Calculated properties

Compound	Symmetry	Theory	Energy given off on taking up O2 by the RPA [eV per molecule]
OsSbS	No. 14	the RPA on a reaction (on r2SCAN's orbitals)	4.33